{"formula": "bare NiSi(010), in the setting Pnma, whose b is the shortest axis", "case": "surface Ni atom (bonded to 6 Si; 2.0 Å below the surface's top heavy atom; one of 4 alike)", "xc": "PBEsol ΔSCF on r2SCAN+rVV10 geometries", "remark": "its lab check passed, but had no case like this; the thin slab distorts; the surface is metastable, as it has a lower form; its calibration, in a metal, may not carry over", "core-level Ni 2p3/2 binding energy (from the Fermi level, calibrated to one measured line) [eV]": 853.50}
{"formula": "bare (110) face of NiAl", "case": "surface Ni atom (bonded to 6 Al and 4 Ni, and to Si of the adsorbate; 0.1 Å below the adsorbate-free surface's top heavy atom; one of 2 alike) beside intact adsorbed SiCl2, adsorbate coverage of 1.08 per nm²", "xc": "RPBE ΔSCF on r2SCAN+rVV10 geometries", "remark": "its lab check passed, but had no case like this", "core-level Ni 2p3/2 binding energy (from the Fermi level, calibrated to one measured line) [eV]": 853.14, "core-level Ni 2p3/2 binding-energy shift (relative to the substrate's own line) [eV]": 0.27}